Simulation summary

* zinc blende BeO with Mg on 41.7% of the cation sites, stress-free, one quasi-random Be28Mg20O48 cell: HSE06 on r2SCAN+rVV10 geometries (remark: this method missed its lab check) calculated bandgap (counting any defect levels) 6.60 eV
* an SnS-type monolayer of Pb2STe (Pb and S above, Pb and Te below), relaxed from a polar start: HSE06 on r2SCAN+rVV10 geometries (remark: not checked against measurements; another form is lower than the polar one) calculated bandgap 1.49 eV
* polar o-Hf0.5Zr0.5O2 with 3.12% of the cations replaced by Sr and 1.56% of the O sites left vacant as compensation, (001) film at +1% biaxial strain, one quasi-random Zr16Hf15SrO63 cell, lowest unconstrained path found for polarization reversal in 32 formula units: HSE06 on r2SCAN+rVV10 geometries calculated bandgap (at the transition state) 5.17 eV
* wurtzite-type ZnO containing Ga at 4.17% of cation sites and charge-balancing cation vacancies at 2.08% of cation sites, stress-free, one quasi-random Zn45Ga2O48 cell, lowest unconstrained path found for polarization reversal in 48 formula units: HSE06 on r2SCAN+rVV10 geometries calculated bandgap (at the transition state) 2.51 eV
* a bilayer of WSSe (Se-W-S from the bottom) on WSSe (S-W-Se from the bottom) in AbA BcB stacking, at -4% biaxial strain, sites lettered from the bottom, anions in capitals: DFT (LDA) (remark: not checked against measurements) calculated bandgap 1.31 eV
* monoclinic (P21/c) Hf0.5Zr0.5O2 with Y on 6.25% of the cation sites and W on 3.12% of the cation sites, stress-free, one quasi-random Zr15Hf14Y2WO64 cell: HSE06 on r2SCAN+rVV10 geometries (remark: not checked against measurements) calculated bandgap (counting any defect levels) 3.88 eV
* AlN with dual cation substitution by In (12.5%) and Y (12.5%) in the layered-hexagonal (h-BN-type) phase, layers held planar, stress-free, one quasi-random Al36In6Y6N48 cell: HSE06 on r2SCAN+rVV10 geometries (remark: this method missed its lab check) calculated bandgap (counting any defect levels) 3.11 eV
* Ga/Y co-doped zinc-blende AlN (12.5% Ga and 12.5% Y, as fractions of cation sites), stress-free, one quasi-random Al36Ga6Y6N48 cell: DFT (LDA) (remark: the same calculation in HSE06 missed its lab check) calculated bandgap (counting any defect levels) 2.89 eV
* coherent, periodic (001) multilayer of perovskite-phase SrTiO3 and SrZrO3, 3 and 1 cation planes in turn, stress-free, space group Pc: DFT-PBEsol (remark: not checked against measurements) calculated bandgap 2.36 eV
* magnesium-doped monoclinic ZrO2, S.G. P21/c, 3.12% cation-site doping, O-site vacancies 1.56% compensating and 3.12% uncompensated, stress-free, one quasi-random Zr31MgO61 cell: hybrid DFT (HSE06) (remark: not checked against measurements) calculated bandgap (counting any defect levels) 1.58 eV
* rutile TiO2 with 1 Dy for Ti and 1 F for O in 16 formula units, lowest arrangement found, stress-free, space group Cm: DFT-PBEsol (remark: not checked against measurements; the rutile cell can't hold a distortion that may lower it; 4f levels left out) calculated bandgap 1.99 eV
* Y-doped antipolar orthorhombic Pbca HfO2 with 6.25% Y on the cation sites and 1.56% charge-compensating O vacancies on the O sites, clamped to the polar phase's (111) plane at +3% biaxial strain, in its own lowest orientation, one quasi-random Hf30Y2O63 cell: HSE06 on r2SCAN+rVV10 geometries (remark: not checked against measurements) calculated bandgap (counting any defect levels) 5.62 eV
* wurtzite AlN with 25% Be and 25% Ti on the cation sublattice, stress-free, one quasi-random Al24Be12Ti12N48 cell: HSE06 on r2SCAN+rVV10 geometries (remark: this method missed its lab check) calculated bandgap (counting any defect levels) 2.92 eV
* wurtzite AlN with Ca on 12.5% of the cation sites and Sn on 12.5% of the cation sites, stress-free, one quasi-random Al36Ca6Sn6N48 cell: r2SCAN+rVV10 (remark: the same calculation in HSE06 missed its lab check) calculated bandgap (counting any defect levels) 1.51 eV
* GaN with dual cation substitution by Li (4.17%) and Hf (8.33%) in the layered-hexagonal (h-BN-type) phase, layers held planar, stress-free, one quasi-random Ga42Hf4Li2N48 cell: DFT-PBEsol (remark: the same calculation in HSE06 missed its lab check) calculated bandgap (counting any defect levels) 1.21 eV
* Eu-doped m-ZrO2 (P21/c), 6.25 cat% Eu, with 1.56% compensating O vacancies, stress-free, one quasi-random Zr30Eu2O63 cell: HSE06 on r2SCAN+rVV10 geometries (remark: not checked against measurements; 4f levels left out) calculated bandgap (counting any defect levels) 5.21 eV